First-principles data

Compound & Symmetry & System & Functional & Formation energy [eV] \\
\hline
thallium cyanamide (Tl$_{2}$CN$_{2}$) & P$\bar{1}$ & neutral Tl vacancy (site 2 of 3), supercell size: 30 atoms, reference: pure elements & GGA-PBEsol & 1.30 \\
ordered In$_{0.875}$Ga$_{0.125}$P$_{0.75}$As$_{0.25}$ & Pm & neutral As vacancy (next to 2 Ga and 2 In), supercell size: 32 atoms, reference: pure elements & MACE-MPA-0 (machine-learned potential) & 2.28 \\
ScIn2S4 & Imma & neutral Sc interstitial, 28-atom cell, from the pure elements & PET-MAD-S 1.6 (machine-learned potential) & -2.76 \\
B$_{6}$CaW$_{2}$ & Immm & neutral N interstitial, supercell size: 27 atoms, reference: pure elements & PET-MAD-S 1.6 (machine-learned potential) & 1.54 \\